First-principles data

DFT (PBEsol) gives Mg5ZnO6 (space group Cmmm) (at 4 GPa) a CBM effective mass of 0.33 m0.

DFT (PBEsol) predicts that MgZr2O5 (space group Cmcm) (+1.5% biaxial strain in the (001) plane) has a CBM effective mass of 1.68 m0.

DFT-LDA gives SiCO4 (space group C2221) a CBM effective mass of 0.57 m0.

RPBE gives GaTaC2 (space group P6_3mc) a CBM effective mass of 1.09 m0.

DFT (PBEsol) gives Ga7AlP3As5 (space group Pm) (-1% isotropic strain within the (001) plane) a CBM effective mass of 0.09 m0.

r2SCAN meta-GGA predicts that cubic perovskite KPbBr3 (space group Pm-3m) has a CBM effective mass of 0.22 m0.

AM05 predicts that tetragonal perovskite BaTiO3 (lattice parameters set to PbTiO3 values) (remark: doubtful: it relaxed to a cell whose proportions differ from the given one's by over 8%) has a CBM effective mass of 0.67 m0. In experiments on unstrained BaTiO3 (P4mm), the electron mass is 6.5 m_e.

mBJ predicts that Li2TaNbO6 (space group P4/mmm) (remark: doubtful) has a CBM effective mass of 0.52 m0.

DFT (PBEsol) predicts that MgZnO2 (space group P3m1) has a CBM effective mass of 0.25 m0.

r2SCAN meta-GGA predicts that KSbO2 (space group R-3m) (remark: doubtful: the gap is so narrow that the bands may be inverted) has a CBM effective mass of 0.38 m0.

GLLB-SC predicts that GeSiP2 (space group P3m1) (at 2 GPa) (remark: doubtful) has a CBM effective mass of 0.37 m0.

PBE+D4 gives Sb2SSeI2 (space group Pmn2_1) (under uniaxial strain of -1.2% in the [010] direction) a CBM effective mass of 0.32 m0.

r2SCAN meta-GGA predicts that LiLaNb2O7 (space group I-4m2) has a CBM effective mass of 0.54 m0.

PBEsol+D3 gives CdZnTe2 (space group P3m1) a CBM effective mass of 0.08 m0.

r2SCAN+D3(BJ) predicts that Sn2SiGeO8 (space group Pmmm) has a CBM effective mass of 0.25 m0.

vdW-DF gives AuCuIn2O4 (space group C2/m) (under uniaxial strain of -0.8% in the [100] direction) a CBM effective mass of 0.53 m0.

GLLB-SC predicts that α-SnSe (space group Pnma) (+2.4% isotropic strain within the (100) plane) has a CBM effective mass of 0.21 m0.

mBJ gives LiAlS2 (space group R-3m) a CBM effective mass of 0.54 m0.

r2SCAN meta-GGA predicts that YSc2InN4 (space group P2/m) (under uniaxial strain of -1% in the [001] direction) has a CBM effective mass of 0.33 m0.

DFT (PBE) predicts that In2GeSiO7 (space group Cm) (+1.2% biaxial strain in the (001) plane) has a CBM effective mass of 0.28 m0.

DFT (PBE) predicts that SrSnS3 (space group R3m) has a CBM effective mass of 0.25 m0.

DFT (PBEsol) predicts that Ba2SrTi3O9 (space group P4mm) has a CBM effective mass of 0.58 m0.

rev-vdW-DF2 gives monoclinic YNbO4 (under uniaxial strain of +2.25% in the [001] direction) (remark: doubtful) a CBM effective mass of 1.43 m0.

RPBE predicts that Tl9Sb2AsS9 (space group P3m1) (+3% (11-20) biaxial strain, out-of-plane dimension fixed) (remark: doubtful) has a CBM effective mass of 0.47 m0.

DFT-LDA predicts that cubic AlF3 (+2% (001) biaxial strain, out-of-plane dimension fixed) has a CBM effective mass of 0.55 m0.

DFT (PBE) predicts that SrBaZr2O6 (space group Pmm2) has a CBM effective mass of 0.60 m0.

PBE+D3(BJ) gives ordered In0.5Ga0.5S (space group P-6m2) a CBM effective mass of 0.16 m0.

TPSS gives BaSrTiPbO6 (space group Pmm2) (+1.6% isotropic strain within the (001) plane) a CBM effective mass of 0.46 m0.

DFT-LDA predicts that InGa2AlAs4 (space group Cm) (under uniaxial strain of +0.75% in the [001] direction) has a CBM effective mass of 0.04 m0.

PBEsol+D3 gives Si2GeO6 (space group C222) (under uniaxial strain of +1% in the [100] direction) a CBM effective mass of 1.70 m0.

DFT (PBE) predicts that an ultrathin sheet of Sn3Se5S (biaxially strained in plane by +2%) has a CBM effective mass of 0.35 m0.

r2SCAN+D4 gives Cs2Tl2Br3Cl3 (space group Fmm2) (-0.8% uniaxial strain along [010]) a CBM effective mass of 0.27 m0.